First-principles data

compound  case  method  remark  result
reaction Ir(EtCp)(cod)* → Ir(cyclo[C(CHCH3)CHCHCHCH])(cod)* + H* on Ir(211) precovered with 7.7 CO per nm²  1.82 nm² cell, cod: 1,5-cyclooctadiene  harmonic transition-state theory on r²SCAN+rVV10//rev-vdW-DF2  the same calculation in rev-vdW-DF2 missed its lab check on clean surfaces' barriers; may be too fast, as any rise to the separated fragments isn't counted  log10 of the forward rate constant in s⁻¹ (200 °C) 8.5; log10 of the forward rate constant in s⁻¹ (300 °C) 9.2; log10 of the forward rate constant in s⁻¹ (400 °C) 9.8
reaction Rh(EtCp)(chd)* + O* → Rh(EtCp)* + cyclo[CH(O)CHCH2CH2CHCH]* on Rh(100)  chd: 1,3-cyclohexadiene  harmonic transition-state theory on rev-vdW-DF2  this method missed its lab check on barriers; the path may rise further; only an estimate, as no saddle converged  log10 of the forward rate constant in s⁻¹ (200 °C, per site at unit coverages) 6.9; log10 of the forward rate constant in s⁻¹ (300 °C, per site at unit coverages) 7.9; log10 of the forward rate constant in s⁻¹ (400 °C, per site at unit coverages) 8.6; log10 of the backward rate constant in s⁻¹ (300 °C, per site at unit coverages) -7.8
the reaction CCC* → C2* + C* on Ru(10-15) precovered with 14.8 O per nm²  1.35 nm² cell  harmonic transition-state theory on RPBE//rev-vdW-DF2  the surface itself rearranges; the layer rearranges into a higher form than its reference, and a lower one may exist; the search may have missed a lower arrangement of the layer; only an estimate, as no saddle converged  log10 of the forward rate constant in s⁻¹ (200 °C) 7.2; log10 of the forward rate constant in s⁻¹ (300 °C) 8.3; log10 of the forward rate constant in s⁻¹ (400 °C) 9.0; log10 of the backward rate constant in s⁻¹ (300 °C, per site at unit coverages) 9.4
the reaction Mo(CH2CHCHCH2)3* → Mo(CH2CHCHCH2)2(CH2CHCHCH)* + H* on Mo(110) precovered with 11.4 O per nm²  1.75 nm² cell  harmonic transition-state theory on r²SCAN+rVV10//rev-vdW-DF2  the same calculation in rev-vdW-DF2 missed its lab check on clean surfaces' barriers; the layer has a lower arrangement that the search missed; a lower path may have been missed; may be too fast, as any rise to the separated fragments isn't counted  log10 of the forward rate constant in s⁻¹ (200 °C) 7.2; log10 of the forward rate constant in s⁻¹ (300 °C) 8.2; log10 of the forward rate constant in s⁻¹ (400 °C) 9.0
SiH2I2* → SiHI2* + H* step on Co/Si-terminated CoSi(100) carrying 1.3 preadsorbed N,N'-diisopropylacetamidinate (iPr-amd) ligands per nm²  1.56 nm² cell, iPr-amd: N,N'-diisopropylacetamidinate  harmonic transition-state theory on rev-vdW-DF2  this method missed its lab check on clean surfaces' barriers  log10 of the forward rate constant in s⁻¹ (200 °C) 11.5; log10 of the forward rate constant in s⁻¹ (300 °C) 11.8; log10 of the forward rate constant in s⁻¹ (400 °C) 12.0; log10 of the reaction probability per collision from the gas (300 °C, if the layer doesn't block it) 0.0
reaction Cu(hfac)(vtms)* → Cu(vtms)* + hfac* on Al-terminated θ-CuAl2(001) precovered with 1.6 CH3CH(CH2)CH3 per nm²  1.83 nm² cell, hfac: hexafluoroacetylacetonate, vtms: vinyltrimethylsilane, SiC5H12  harmonic transition-state theory on optB88-vdW//rev-vdW-DF2  the same calculation in rev-vdW-DF2 missed its lab check on clean surfaces' barriers; the layer has a lower arrangement that the search missed; may be too fast, as any rise to the separated fragments isn't counted  log10 of the forward rate constant in s⁻¹ (200 °C) 10.7; log10 of the forward rate constant in s⁻¹ (300 °C) 11.1; log10 of the forward rate constant in s⁻¹ (400 °C) 11.3; log10 of the reaction probability per collision from the gas (300 °C, if the layer doesn't block it) 0.0